Computed values

Task: estimate the r2SCAN meta-GGA result for Er₅Si₃C (P6₃/mcm).
Answer: partial DOS of Er 5d states at E_F per eV and Er atom 0.66, partial DOS of Si 3p states at E_F per eV and Si atom 0.62 and partial DOS of C 2p states at E_F per eV and C atom 0.73

Task: estimate the r2SCAN meta-GGA result for La₃Pd₆Al₂ (Im-3m).
Answer: partial DOS of La 5d states at E_F per eV and La atom 0.56, partial DOS of La 4f states at E_F per eV and La atom 0.063, partial DOS of Pd 4d states at E_F per eV and Pd atom 0.10 and partial DOS of Al 3p states at E_F per eV and Al atom 0.52

Task: estimate the r2SCAN meta-GGA result for Sc₅Rh₄Si₁₀ (P4/mbm).
Answer: partial DOS of Sc 3d states at E_F per eV and Sc atom 0.62, partial DOS of Rh 4d states at E_F per eV and Rh atom 0.30 and partial DOS of Si 3p states at E_F per eV and Si atom 0.22

Task: estimate the r2SCAN meta-GGA result for Mn₂CrSe₄ (P-1).
Answer: partial DOS of Mn 3d states at E_F per eV and Mn atom 0.15, partial DOS of Cr 3d states at E_F per eV and Cr atom 0.14 and partial DOS of Se 4p states at E_F per eV and Se atom 0.15

Q: What does r²SCAN+rVV10 give for Na₃Cl (P4/mmm)?
A: The partial DOS of Cl 3p states at E_F per eV and Cl atom is 0.043.

Task: estimate the r²SCAN+rVV10 result for BaAl (P63/mmc).
Answer: partial DOS of Ba 5d states at E_F per eV and Ba atom 0.34 and partial DOS of Al 3p states at E_F per eV and Al atom 0.18

Task: estimate the r²SCAN+U result for brownmillerite-type Ca₂Co₂O₅ (Pbcm).
Answer: partial DOS of Ca 3d states at E_F per eV and Ca atom 0.006, partial DOS of Co 3d states at E_F per eV and Co atom 0.17 and partial DOS of O 2p states at E_F per eV and O atom 0.087

Q: What does r2SCAN meta-GGA give for UBN (Cmcm)?
A: The partial DOS of U 6d states at E_F per eV and U atom is 0.082, the partial DOS of U 5f states at E_F per eV and U atom is 0.72, the partial DOS of B 2p states at E_F per eV and B atom is 0.020 and the partial DOS of N 2p states at E_F per eV and N atom is 0.012.

Task: estimate the r2SCAN meta-GGA result for NbCrMn₄ (F-43m).
Answer: partial DOS of Nb 4d states at E_F per eV and Nb atom 0.57, partial DOS of Cr 3d states at E_F per eV and Cr atom 0.61 and partial DOS of Mn 3d states at E_F per eV and Mn atom 0.46

Task: estimate the r2SCAN meta-GGA result for Hf₄FeP (P4/mcc).
Answer: partial DOS of Hf 5d states at E_F per eV and Hf atom 0.71, partial DOS of Fe 3d states at E_F per eV and Fe atom 0.68 and partial DOS of P 3p states at E_F per eV and P atom 0.12

Q: What does r2SCAN meta-GGA give for Sr6InGa (I4/mmm)?
A: The partial DOS of Sr 4d states at E_F per eV and Sr atom is 0.57, the partial DOS of In 5s states at E_F per eV and In atom is 0.041, the partial DOS of In 5p states at E_F per eV and In atom is 0.58, the partial DOS of Ga 4s states at E_F per eV and Ga atom is 0.038 and the partial DOS of Ga 4p states at E_F per eV and Ga atom is 0.69.

Task: estimate the r²SCAN+rVV10 result for Sn₆SbAs₂Te₃ (C2/m).
Answer: partial DOS of Te 5s states at E_F per eV and Te atom 0.019 and partial DOS of Te 5p states at E_F per eV and Te atom 0.55